TaW2SnSe3S5 (P3m1), +1.6% biaxial strain in the (0001) plane | PBE+D3(BJ) (remark: doubtful: the result may owe much to the strain of another method's geometry) | average DOS within approximately ±0.4 eV of the Fermi level: 0.314 states/eV per atom
wurtzite beryllia (P6₃mc), +2.25% shear strain between [0001] and [11-20] | GW (G₀W₀@PBE) | theoretical bandgap: 10.30 eV; vs experiment: unstrained BeO (P63mc): band gap 10.4 eV
Nb6PbGe (P-6m2) | optB86b-vdW (remark: doubtful: it includes the strain energy of another functional's geometry) | heat of formation: 0.04 eV atom⁻¹
ordered Al₀.₇₅Ga₀.₂₅H₃ (R3̄m) | SCAN (remark: doubtful: it includes the strain energy of another functional's geometry) | heat of formation: 0.02 eV atom⁻¹
niobium monocarbide (P6̄m2) | DFT (PBEsol) | heat of formation: -0.21 eV atom⁻¹; vs experiment: NbC (Fm-3m): formation enthalpy -140.7 kJ/mol (298 K)
titania (anatase), +2.4% biaxial strain in the (001) plane | r2SCAN meta-GGA | conduction-band effective mass: 0.64 mₑ; vs experiment: unstrained TiO2 (anatase, I41/amd): electron mass 1 m_e (single crystal)
InGa2AlAs4 (P-4m2), -1.2% uniaxial strain along [100] | GW (G₀W₀@PBE) | theoretical direct band gap: 1.099 eV
HfMoN₂ (P3̄m1), +1.6% biaxial strain in the (11-20) plane | r2SCAN meta-GGA | atomic volume: 11.1 Å³/atom
PbGe₅ (P3m1) | MACE-MPA-0 (machine-learned potential) | second-order elastic constant C44: 21.34 GPa | ν_VRH: 0.306 | longitudinal sound speed in the polycrystalline material: 3.851 km/s | polycrystalline transverse sound velocity: 2.036 km/s | Debye temperature derived from elastic moduli: 228.4 K
PbSnO₂Te (I4mm) | rev-vdW-DF2 | average DOS within approximately ±0.2 eV of the Fermi level: 0.300 states/eV per atom
delta-AuSn | revTPSS | theoretical bandgap: 0.00 eV; vs experiment: band gap 0 eV (B8_1, a metal, no gap)
MnCoPdNi (Pmm2) | r2SCAN meta-GGA | average DOS within approximately ±0.2 eV of the Fermi level: 0.523 states/eV per atom | average Fermi velocity: 4.449 10⁵ m/s | spin polarization near the Fermi level: -46.94 % | largest atomic spin magnetic moment: 3.721 μB
VGe₃ (Pm3̄n), +1.5% uniaxial strain along [111] | DFT-LDA | net spin moment: 0.38 μB/atom
Ti2MoIrSi4 (Pm) | optB88-vdW (remark: doubtful: it includes the strain energy of another functional's geometry) | heat of formation: -0.42 eV atom⁻¹
ZrTaTi6Si8 (Pmm2), at 8 GPa | DFT (PBEsol) | average DOS within approximately ±0.4 eV of the Fermi level: 0.553 states/eV per atom
γ-Ge3N4 (Fd-3m), +3% uniaxial strain along [001], other dimensions held | DFT (PBEsol) | uniaxial tensile stress (negative in compression): 10.77 GPa